Calculated properties

With r2SCAN+rVV10, we obtain for a surface Cu atom (bonded to 9 Cu, and to W of the adsorbate; level with the adsorbate-free surface's top heavy atom; one of 2 alike) beside the adsorbed product of the step W(CO)6 → W(CO)5* + CO* on pristine Cu(111) (coverage 1.14 per nm²) (remark: the product may have lower forms) a min. Cu-Cu bond distance of 2.47 Å, a Cu-Cu bond length (max) of 2.66 Å and a bond length between surface Cu and adsorbate W of 2.68 Å.